Simulation summary

At the TASK level, ZnIn₂PbCl₆ (R3) shows a hole mass (harmonic mean over directions) of 2.527 m_e. According to r²SCAN, Mg₂ScZrAu₂Cu₂ (P-4m2) (on the lattice of Mg2ScZrAu2Ag2) has a density of states within about 0.2 eV of the Fermi level of 0.581 states/eV per atom. According to rSCAN, HfZr₃O (Pm-3m) has a formation energy of -1.22 eV/atom. According to GGA-PBEsol, Sr₂Zn₂OSe₂F₂ (I4/mmm) has a mean electron effective mass of 0.34 m_e. According to MACE-MPA-0 (machine-learned potential), PtCoZnGa (F-43m) (remark: not the ground state) has a shear modulus (Hill average) of 32.68 GPa, a Young's modulus (Hill average) of 92.29 GPa, an elastic constant C11 of 185.3 GPa, an elastic constant C12 of 169.4 GPa, an elastic constant C44 of 74.96 GPa and a Poisson's ratio (Hill average) of 0.412. According to PET-MAD-S 1.6 (machine-learned potential), Zr2N2O (I4/mmm) has a shear modulus (Hill average) of 38.32 GPa, a Young's modulus (Hill average) of 105.5 GPa, an elastic constant C11 of 171.2 GPa, an elastic constant C12 of 123.2 GPa, an elastic constant C13 of 112.2 GPa and an elastic constant C33 of 263.5 GPa. According to HSE, CdCoOS (P4/nmm) (remark: doubtful: the run may have ended in a false, metastable or unconverged electronic or spin state; without LO-TO splitting) has a highest zone-center phonon frequency of 489 cm-1. At the r²SCAN level, AgIn2Sn2 (Fmm2) shows a volume of 24.6 Å³/atom.